Calculated properties

Formula & Symmetry & Case & Method & Lowest zone-centre optic mode frequency (negative when imaginary) [cm-1] \\
\hline
rhombohedral GaScO$_3$ & R-3 & - & SevenNet-0 (machine-learned potential) & 158.3 \\
tetragonal ZnSnAs$_2$ & I-42d & with the lattice vectors of ZnSnSb$_2$ & PBEsol & 66.78 \\
Ba3GeS4 & Pm-3m & - & MACE-MPA-0 (machine-learned potential) & -203.4 \\
monoclinic GeSi$_5$ & P2/m & P = 2 GPa & PBEsol & 75.25 \\
monoclinic HfSnS$_4$ & P2/m & -1.5% equibiaxial strain in (100) & PBE+D3(BJ) & 43.63 \\
NiSi2 & Fm-3m & - & PBE & 297.0 \\
tetragonal ordered AgMnAs$_{0.5}$Sb$_{0.5}$ & P4mm & - & PET-OMat-S (machine-learned potential) & 49.47 \\
H$_2$FeO$_2$ & - & free-standing 2D crystal, in-plane ε$_{xx}$ = ε$_{yy}$ = +0.5% & PBEsol & 232.2 \\
rock-salt KF & - & +0.8% equibiaxial strain in (001) & LDA & 200.7 \\
tetragonal Nb$_2$Se$_5$ & I4/mmm & - & PBE & -32.87 \\
orthorhombic CoPtPdAg & Pmmm & - & EAM (force field) & 117.0 \\
wurtzite HgTe & P63mc & - & Stillinger-Weber (force field) & 37.87 \\
Zn3Ga2O6 & R3m & - & PBE & 56.44 \\
orthorhombic ordered Cd$_{0.5}$Zn$_{0.5}$O & Pmc2$_1$ & +0.75% equibiaxial strain in (010) & PET-OMat-S (machine-learned potential) & 57.01 \\
CdHgSTe & P3m1 & -2% biaxial strain in the (0001) plane & PBEsol & 19.23 \\
trigonal ordered In$_{1.5}$Al$_{1.5}$NP$_2$ & P3m1 & - & MACE-MPA-0 (machine-learned potential) & 39.98 \\